With r2SCAN, we obtain for a (110)-oriented surface of Bi2Ge2O7 (space group C2/m) (film 5.7 angstroms in thickness) a surface energy of 0.70 J/m2.
Calculations on the (100) surface of CaCu2O3 (space group Pmmn) (4.1 Å film) with r2SCAN yield a surface energy of 0.92 J/m2.